First-principles data

transition state in the aqueous cleavage of the Sn-N bond of SnF3-NHSn(OH)3 (a cluster model of the oxidised surface of a nitride of Sn) by acid hydrolysis with H3O⁺, 3 further explicit waters, etchant at 1 mol/L, hydrolysis; at this point: Sn-N breaks and H transfer; B3LYP-D4/C-PCM; length of the Sn–N bond to the leaving group 3.246 angstrom; magnitude of the imaginary frequency ν‡ 111 cm⁻¹